Relaxed structures from a DFT study of Te on Si's site next to interstitial Cl in Si (Fd-3m)

They can include metastable forms and reference structures, such as a clean host or a free molecule. Learned potentials proposed many of the starting structures, and made any amorphous part.

A periodic cell (ClSi511Te, charge +1), relaxed in r2SCAN:
513
Lattice="21.777 0 0 0 0 21.777 0 -21.777 0" pbc="T T T"
Si 16.336 -21.773 -0.001
Si 0.002 -16.333 -0.001
Si 5.448 -16.34 0.004
Si 2.724 -13.616 -0.001
Si 8.17 -13.608 0
Si 13.609 -8.163 0
Si 10.881 -5.447 -0.002
Si 16.328 -5.443 -0.001
Si 13.605 -2.718 0.004
Si 6.674 -20.453 1.214
Si 12.278 -20.442 1.333
Si 9.495 -17.671 1.332
Si 6.768 -4.138 1.331
Si 9.513 -1.468 1.25
Si 4.023 -1.4 1.327
Si 1.351 -20.423 1.353
Si 17.699 -20.413 1.36
Si 4.094 -17.709 1.365
Si 14.996 -17.681 1.353
Si 20.419 -17.693 1.36
Si 1.367 -14.978 1.361
Si 6.807 -14.97 1.361
Si 17.703 -14.966 1.36
Si 12.26 -14.95 1.353
Si 4.083 -12.254 1.36
Si 20.418 -12.253 1.361
Si 9.53 -12.245 1.36
Si 14.976 -12.241 1.36
Si 1.352 -9.541 1.358
Si 6.802 -9.533 1.358
Si 12.249 -9.525 1.36
Si 17.69 -9.527 1.361
Si 4.061 -6.833 1.351
Si 9.521 -6.814 1.353
Si 14.968 -6.801 1.361
Si 20.402 -6.816 1.358
Si 1.331 -4.106 1.35
Si 12.24 -4.076 1.363
Si 17.69 -4.084 1.36
Si 14.975 -1.359 1.36
Si 20.409 -1.365 1.357
Si 7.703 -0.458 2.297
Si 11.121 -18.821 2.554
Si 13.636 -21.762 2.734
Si 0 -19.057 2.72
Si 5.451 -19.098 2.719
Si 16.348 -19.043 2.721
Si 2.73 -16.341 2.723
Si 8.18 -16.31 2.735
Si 19.064 -16.328 2.721
Si 13.728 -16.215 2.691
Si 0.006 -13.613 2.721
Si 5.447 -13.61 2.724
Si 10.9 -13.596 2.721
Si 16.374 -13.569 2.717
Si 2.72 -10.894 2.72
Si 8.166 -10.888 2.722
Si 13.615 -10.88 2.721
Si 19.061 -10.883 2.718
Si 5.435 -8.177 2.716
Si 10.886 -8.166 2.72
Si 16.331 -8.162 2.721
Si 21.749 -8.194 2.715
Si 2.643 -5.522 2.703
Si 8.149 -5.462 2.708
Si 13.606 -5.439 2.723
Si 19.049 -5.447 2.72
Si 5.251 -2.914 2.658
Si 10.859 -2.725 2.725
Si 16.334 -2.72 2.724
Si 21.765 -2.732 2.716
Si 2.704 -0.018 2.708
Si 19.056 0 2.722
Cl 8.468 -21.222 3.936
Si 6.568 -1.602 3.997
Si 4.066 -20.436 4.073
Si 14.999 -20.399 4.096
Si 20.417 -20.416 4.083
Si 1.363 -17.698 4.081
Si 6.806 -17.684 4.066
Si 17.706 -17.684 4.087
Si 12.412 -17.534 4.077
Si 4.083 -14.969 4.085
Si 20.423 -14.969 4.085
Si 9.544 -14.947 4.096
Si 15.042 -14.901 4.098
Si 1.361 -12.252 4.084
Si 6.806 -12.247 4.085
Si 12.259 -12.237 4.087
Si 17.717 -12.227 4.088
Si 4.077 -9.534 4.082
Si 9.527 -9.526 4.083
Si 14.974 -9.521 4.085
Si 20.407 -9.537 4.086
Si 1.313 -6.853 4.085
Si 6.793 -6.817 4.079
Si 12.247 -6.805 4.081
Si 17.692 -6.806 4.084
Si 3.964 -4.2 4.088
Si 9.511 -4.104 4.074
Si 14.976 -4.084 4.084
Si 20.409 -4.089 4.082
Si 1.348 -1.373 4.078
Si 12.267 -1.365 4.064
Si 17.697 -1.361 4.085
Te 10.407 -19.549 4.885
Si 2.723 -19.061 5.44
Si 19.062 -19.052 5.447
Si 0.006 -16.333 5.444
Si 5.446 -16.328 5.449
Si 2.722 -13.609 5.447
Si 19.069 -13.601 5.446
Si 0.002 -10.889 5.444
Si 5.442 -10.888 5.445
Si 10.891 -10.882 5.447
Si 16.343 -10.875 5.446
Si 2.714 -8.176 5.443
Si 8.163 -8.168 5.443
Si 13.611 -8.162 5.444
Si 19.055 -8.165 5.445
Si 5.426 -5.463 5.438
Si 21.767 -5.452 5.443
Si 10.885 -5.446 5.441
Si 16.335 -5.445 5.447
Si 2.701 -2.739 5.439
Si 8.13 -2.731 5.387
Si 19.056 -2.724 5.446
Si -0.002 -0.003 5.443
Si 5.434 -0.039 5.394
Si 16.347 -21.775 5.454
Si 13.673 -19.02 5.467
Si 10.926 -16.271 5.467
Si 16.364 -16.308 5.451
Si 8.169 -13.598 5.454
Si 13.636 -13.579 5.451
Si 13.619 -2.723 5.451
Si 8.059 -18.794 5.707
Si 11.133 -0.114 5.685
Si 1.361 -20.419 6.803
Si 6.788 -20.443 6.807
Si 17.705 -20.411 6.814
Si 4.085 -17.699 6.802
Si 15.018 -17.664 6.829
Si 20.423 -17.691 6.808
Si 1.364 -14.972 6.806
Si 6.804 -14.953 6.816
Si 17.716 -14.955 6.816
Si 12.281 -14.925 6.83
Si 4.079 -12.243 6.808
Si 9.532 -12.238 6.814
Si 14.988 -12.227 6.817
Si 20.424 -12.245 6.811
Si 1.359 -9.53 6.809
Si 6.803 -9.527 6.807
Si 12.252 -9.521 6.808
Si 17.698 -9.519 6.811
Si 4.075 -6.817 6.809
Si 9.523 -6.805 6.803
Si 14.97 -6.802 6.806
Si 20.413 -6.808 6.809
Si 1.348 -4.091 6.809
Si 6.794 -4.084 6.789
Si 12.244 -4.081 6.802
Si 17.7 -4.088 6.808
Si 4.077 -1.371 6.792
Si 9.49 -1.371 6.798
Si 14.992 -1.362 6.817
Si 20.416 -1.363 6.807
Si 12.426 -20.399 6.97
Si 9.554 -17.51 6.982
Si 8.175 -21.764 8.178
Si 0.005 -19.055 8.166
Si 5.441 -19.057 8.171
Si 10.924 -19.024 8.222
Si 16.361 -19.046 8.187
Si 2.726 -16.334 8.165
Si 13.629 -16.315 8.18
Si 19.07 -16.325 8.173
Si 0.007 -13.609 8.169
Si 5.438 -13.598 8.171
Si 10.898 -13.582 8.187
Si 16.344 -13.599 8.172
Si 2.719 -10.886 8.17
Si 8.166 -10.881 8.171
Si 13.618 -10.873 8.174
Si 19.059 -10.884 8.168
Si 0 -8.167 8.166
Si 5.441 -8.17 8.169
Si 10.888 -8.162 8.167
Si 16.334 -8.159 8.169
Si 2.719 -5.447 8.165
Si 8.161 -5.44 8.157
Si 13.609 -5.439 8.166
Si 19.057 -5.447 8.17
Si 5.442 -2.722 8.157
Si 10.882 -2.721 8.162
Si 16.346 -2.729 8.171
Si 21.772 -2.725 8.169
Si 2.723 -0.004 8.16
Si 19.062 0 8.171
Si 8.145 -16.212 8.288
Si 13.727 -0.022 8.284
Si 4.078 -20.419 9.531
Si 9.541 -20.402 9.542
Si 20.422 -20.415 9.53
Si 1.364 -17.694 9.527
Si 6.802 -17.688 9.543
Si 17.715 -17.682 9.542
Si 4.085 -14.971 9.528
Si 14.986 -14.957 9.54
Si 20.426 -14.966 9.534
Si 1.364 -12.249 9.531
Si 6.806 -12.241 9.533
Si 12.261 -12.228 9.542
Si 17.701 -12.241 9.534
Si 4.081 -9.528 9.53
Si 9.528 -9.521 9.531
Si 14.977 -9.516 9.534
Si 20.418 -9.525 9.53
Si 1.36 -6.807 9.527
Si 6.802 -6.803 9.523
Si 12.249 -6.801 9.527
Si 17.694 -6.802 9.531
Si 4.082 -4.084 9.523
Si 9.523 -4.084 9.527
Si 14.971 -4.081 9.528
Si 20.415 -4.085 9.531
Si 1.362 -1.364 9.525
Si 6.804 -1.361 9.523
Si 12.252 -1.364 9.54
Si 17.702 -1.36 9.533
Si 15.044 -20.398 9.6
Si 12.28 -17.665 9.57
Si 9.545 -14.895 9.604
Si 10.896 -21.773 10.897
Si 2.721 -19.054 10.891
Si 19.069 -19.052 10.898
Si 8.17 -19.046 10.897
Si 13.634 -19.044 10.918
Si 0.008 -16.33 10.891
Si 5.438 -16.331 10.899
Si 10.899 -16.31 10.917
Si 16.344 -16.325 10.898
Si 2.724 -13.61 10.89
Si 8.164 -13.563 10.935
Si 13.618 -13.599 10.898
Si 19.061 -13.606 10.892
Si 0.001 -10.888 10.889
Si 5.442 -10.885 10.891
Si 10.891 -10.874 10.899
Si 16.337 -10.882 10.892
Si 2.72 -8.167 10.887
Si 8.164 -8.161 10.887
Si 13.612 -8.158 10.891
Si 19.055 -8.165 10.889
Si -0.001 -5.446 10.887
Si 5.443 -5.444 10.885
Si 10.888 -5.443 10.888
Si 16.332 -5.442 10.89
Si 2.722 -2.724 10.885
Si 8.166 -2.719 10.886
Si 13.61 -2.728 10.897
Si 19.057 -2.724 10.891
Si 0.003 -0.001 10.888
Si 5.446 0.001 10.887
Si 16.377 -0.002 10.932
Si 1.361 -20.417 12.249
Si 6.806 -20.415 12.25
Si 1.361 -9.528 12.249
Si 6.804 -9.524 12.248
Si 4.081 -6.806 12.245
Si 9.526 -6.803 12.248
Si 20.415 -6.805 12.249
Si 1.36 -4.085 12.245
Si 6.804 -4.083 12.245
Si 4.083 -1.362 12.246
Si 9.528 -1.36 12.249
Si 20.418 -1.362 12.249
Si 12.257 -20.411 12.258
Si 17.722 -20.41 12.276
Si 4.079 -17.694 12.255
Si 9.532 -17.686 12.258
Si 14.989 -17.681 12.271
Si 20.426 -17.689 12.255
Si 1.365 -14.97 12.252
Si 6.806 -14.968 12.256
Si 12.262 -14.955 12.27
Si 17.702 -14.965 12.257
Si 4.084 -12.25 12.25
Si 9.533 -12.218 12.279
Si 14.978 -12.241 12.257
Si 20.419 -12.247 12.253
Si 12.253 -9.517 12.255
Si 17.696 -9.523 12.253
Si 14.972 -6.801 12.252
Si 12.248 -4.087 12.254
Si 17.692 -4.082 12.251
Si 14.973 -1.36 12.254
Si 0.004 -19.055 13.612
Si 5.444 -19.055 13.61
Si 10.892 -19.051 13.615
Si 16.345 -19.051 13.624
Si 2.721 -16.332 13.614
Si 8.167 -16.328 13.616
Si 13.62 -16.323 13.625
Si 19.061 -16.33 13.614
Si 0.002 -13.61 13.611
Si 5.442 -13.611 13.613
Si 10.892 -13.598 13.624
Si 16.338 -13.605 13.615
Si 2.721 -10.891 13.609
Si 8.163 -10.872 13.625
Si 13.613 -10.882 13.615
Si 19.056 -10.887 13.611
Si 5.44 -8.168 13.605
Si 10.888 -8.16 13.612
Si 16.333 -8.164 13.611
Si 21.774 -8.168 13.608
Si 2.718 -5.448 13.604
Si 8.164 -5.444 13.606
Si 13.61 -5.444 13.614
Si 19.052 -5.445 13.609
Si 5.442 -2.724 13.606
Si 10.888 -2.722 13.61
Si 16.33 -2.724 13.612
Si 21.775 -2.726 13.605
Si 2.721 -0.002 13.607
Si 8.166 0 13.61
Si 13.614 0.001 13.616
Si 19.067 -0.003 13.622
Si 4.081 -20.417 14.967
Si 9.527 -20.415 14.971
Si 14.975 -20.414 14.975
Si 20.418 -20.414 14.971
Si 1.362 -17.693 14.972
Si 6.805 -17.693 14.972
Si 12.253 -17.69 14.976
Si 17.702 -17.688 14.98
Si 4.083 -14.972 14.973
Si 9.529 -14.967 14.975
Si 14.979 -14.963 14.981
Si 20.42 -14.97 14.974
Si 1.362 -12.251 14.972
Si 6.805 -12.251 14.972
Si 12.254 -12.241 14.98
Si 17.697 -12.246 14.975
Si 4.082 -9.531 14.968
Si 9.529 -9.521 14.974
Si 14.973 -9.523 14.975
Si 20.415 -9.528 14.972
Si 1.357 -6.809 14.967
Si 6.802 -6.81 14.963
Si 12.249 -6.803 14.973
Si 17.692 -6.804 14.972
Si 4.077 -4.089 14.961
Si 9.525 -4.085 14.967
Si 14.969 -4.083 14.973
Si 20.411 -4.085 14.968
Si 1.356 -1.364 14.963
Si 6.802 -1.363 14.967
Si 12.249 -1.361 14.972
Si 17.69 -1.361 14.97
Si 2.72 -19.057 16.328
Si 8.165 -19.056 16.331
Si 13.613 -19.053 16.334
Si 19.061 -19.054 16.335
Si 0.003 -16.333 16.333
Si 5.444 -16.333 16.332
Si 10.89 -16.33 16.334
Si 16.338 -16.328 16.338
Si 2.721 -13.614 16.332
Si 8.166 -13.61 16.334
Si 13.615 -13.604 16.338
Si 19.057 -13.609 16.333
Si -0.002 -10.891 16.33
Si 5.44 -10.896 16.329
Si 10.889 -10.882 16.335
Si 16.334 -10.886 16.333
Si 2.716 -8.173 16.325
Si 8.161 -8.173 16.325
Si 13.609 -8.163 16.333
Si 19.052 -8.168 16.33
Si 5.435 -5.455 16.318
Si 10.886 -5.444 16.33
Si 16.328 -5.445 16.332
Si 21.77 -5.45 16.325
Si 2.711 -2.732 16.318
Si 8.161 -2.728 16.325
Si 13.609 -2.721 16.333
Si 19.046 -2.726 16.327
Si 5.438 -0.005 16.325
Si 10.887 -0.001 16.331
Si 16.332 0 16.334
Si 21.765 -0.005 16.32
Si 1.337 -20.416 17.669
Si 6.798 -20.42 17.685
Si 12.25 -20.417 17.69
Si 17.696 -20.415 17.69
Si 4.081 -17.695 17.689
Si 9.526 -17.693 17.69
Si 14.974 -17.691 17.694
Si 20.42 -17.692 17.694
Si 1.363 -14.974 17.694
Si 6.805 -14.974 17.694
Si 12.251 -14.969 17.694
Si 17.698 -14.968 17.697
Si 4.082 -12.256 17.693
Si 20.416 -12.25 17.694
Si 9.527 -12.247 17.691
Si 14.975 -12.245 17.697
Si 1.358 -9.533 17.69
Si 6.802 -9.538 17.685
Si 12.25 -9.522 17.694
Si 17.692 -9.526 17.694
Si 4.076 -6.815 17.684
Si 9.526 -6.821 17.676
Si 14.968 -6.803 17.694
Si 20.41 -6.808 17.69
Si 1.351 -4.09 17.684
Si 6.796 -4.098 17.674
Si 12.247 -4.083 17.692
Si 17.686 -4.084 17.692
Si 4.068 -1.37 17.674
Si 9.523 -1.368 17.685
Si 14.969 -1.361 17.694
Si 20.404 -1.364 17.683
Si 5.435 -19.063 19.047
Si 10.89 -19.054 19.047
Si 16.34 -19.05 19.049
Si 10.892 -13.604 19.049
Si 2.717 -10.898 19.049
Si 5.433 -8.186 19.039
Si 21.77 -8.174 19.048
Si 2.708 -5.458 19.041
Si 8.151 -5.479 19.021
Si 19.044 -5.449 19.048
Si 5.422 -2.746 19.025
Si 21.755 -2.734 19.038
Si 2.676 -0.016 19.01
Si 8.154 -0.012 19.04
Si 0 -19.056 19.053
Si 2.724 -16.336 19.055
Si 8.166 -16.336 19.055
Si 13.614 -16.329 19.053
Si 19.062 -16.33 19.051
Si 0.001 -13.614 19.052
Si 5.445 -13.615 19.056
Si 16.336 -13.607 19.055
Si 8.165 -10.891 19.052
Si 13.612 -10.881 19.051
Si 19.053 -10.89 19.052
Si 10.886 -8.165 19.054
Si 16.329 -8.165 19.052
Si 13.607 -5.442 19.056
Si 10.88 -2.727 19.05
Si 16.328 -2.722 19.055
Si 13.608 0.002 19.055
Si 19.052 -0.001 19.051
Si 4.014 -20.423 20.351
Si 9.522 -20.423 20.392
Si 14.982 -20.415 20.407
Si 20.413 -20.417 20.411
Si 1.36 -17.694 20.416
Si 6.801 -17.701 20.414
Si 12.25 -17.693 20.411
Si 17.704 -17.691 20.408
Si 4.086 -14.978 20.418
Si 9.527 -14.963 20.408
Si 14.975 -14.968 20.415
Si 20.42 -14.971 20.415
Si 1.361 -12.257 20.414
Si 6.805 -12.252 20.414
Si 12.251 -12.24 20.408
Si 17.695 -12.248 20.417
Si 4.076 -9.541 20.408
Si 9.526 -9.53 20.412
Si 14.971 -9.523 20.415
Si 20.412 -9.532 20.414
Si 1.351 -6.816 20.409
Si 6.794 -6.832 20.395
Si 12.247 -6.804 20.416
Si 17.686 -6.806 20.413
Si 4.065 -4.1 20.4
Si 9.518 -4.135 20.367
Si 14.966 -4.081 20.417
Si 20.401 -4.091 20.407
Si 1.331 -1.372 20.393
Si 6.779 -1.386 20.377
Si 12.244 -1.363 20.415
Si 17.691 -1.361 20.414
Si 5.418 -5.486 21.746
Si 2.676 -2.751 21.745
Si 8.127 -2.806 21.697
Si 5.333 -0.044 21.671
Si 2.717 -19.062 21.774
Si 8.158 -19.086 21.761
Si 19.059 -19.053 21.774
Si 13.628 -19.045 21.764
Si 10.895 -16.32 21.765
Si 16.349 -16.327 21.765
Si 13.615 -13.595 21.765
Si 19.059 -13.609 21.773
Si 5.442 -10.894 21.774
Si 10.89 -10.885 21.774
Si 16.332 -10.884 21.773
Si 21.774 -10.897 21.771
Si 2.708 -8.186 21.765
Si 8.16 -8.175 21.769
Si 19.045 -8.171 21.771
Si 21.755 -5.46 21.764
Si 19.049 -2.725 21.773
Si 10.865 -0.002 21.764
Si 21.768 -0.006 21.768
